DFT results

When a Zn atom (bonded to 4 O at 1.91 to 2.11 Å) in amorphous InGaZnO₄ with a low mass density of 4.75 g cm⁻³ (non-defective cell, melt-quench realization 7) is calculated with DFT (r2SCAN) (remark: such values missed their lab check; a learned potential made the glass), the ⁶⁷Zn NQCC (C_Q) is 21.0 MHz and the ηQ is 0.76.